One impact of a neutral 25 eV Kr atom on Si(100)-(2×1):H with one H per dimer Si atom (incident along the surface normal, on a trajectory passing 1.92 Å from the Si atom 1.2 Å below the top and 0.14 Å from the Si atom 2.5 Å below the top, substrate at 0 K, depth measured down from the topmost host atom, negative above it) was studied in r2SCAN molecular dynamics (remark: the slab is thin for this impact; one trajectory, not a mean), where its depth of the projectile (at 1.3 fs) equals -2.95 Å, its depth of the projectile (at 9.8 fs) equals -2.30 Å, its depth of the projectile (at 18.4 fs) equals -1.65 Å, its depth of the projectile (at 27.1 fs) equals -1.00 Å, its depth of the projectile (at 35.9 fs) equals -0.35 Å and its depth of the projectile (at 45.4 fs) equals 0.29 Å. Within r2SCAN molecular dynamics, one impact of a neutral 35 eV Ar atom on Si$_3$N$_4$ (amorphous, rearranged, with NH$_2$ and NH) (0° off-normal, 0 K slab, initial line of flight 1.12 Å from N (z = 4.2 Å) and 0.41 Å from Si (z = 5.2 Å), depth z positive into the slab from the outermost host atom) (remark: one trajectory, not a mean; a learned potential made the glass) is found to have a depth of the projectile (at 1 fs) of -1.05 Å, a depth of the projectile (at 6 fs) of -0.40 Å, a depth of the projectile (at 11 fs) of 0.25 Å, a depth of the projectile (at 16 fs) of 0.90 Å, a depth of the projectile (at 21.1 fs) of 1.55 Å and a depth of the projectile (at 26.2 fs) of 2.19 Å. Within r2SCAN molecular dynamics, one impact of a neutral 25 eV Cl atom on adsorbate-free TiN(100) (at normal incidence, trajectory 1.08 Å from the outermost N and 1.12 Å from Ti lying 0.2 Å below the top, 0 K substrate, depths referenced to the uppermost host atom, positive downward, negative above it) (remark: one trajectory, not a mean) is found to have a depth of the projectile (at 41.5 fs) of -0.48 Å, a depth of the projectile (at 63.1 fs) of -0.92 Å, a depth of the projectile (at 98.7 fs) of -1.89 Å, a depth of the projectile (at 128.5 fs) of -2.95 Å, a depth of the projectile (at 144.7 fs) of -3.45 Å and a depth of the projectile (at 183.3 fs) of -4.44 Å. Within r2SCAN molecular dynamics, one impact of a neutral 35 eV Ar atom on amorphous SiO$_2$ with 4.1 Si-CH$_3$ per nm² (incident along the normal, on a line that passes 0.98 Å from H 1.2 Å above the top and 1.54 Å from H 1.4 Å above the top, slab temperature 0 K, depth below the host's uppermost atom (above it counts as negative)) (remark: one trajectory, not a mean; a learned potential made the glass) is found to have a depth of the projectile (at 1 fs) of -3.99 Å, a depth of the projectile (at 6 fs) of -3.35 Å, a depth of the projectile (at 11 fs) of -2.70 Å, a depth of the projectile (at 16.1 fs) of -2.07 Å, a depth of the projectile (at 22.5 fs) of -1.36 Å and a depth of the projectile (at 29 fs) of -0.73 Å.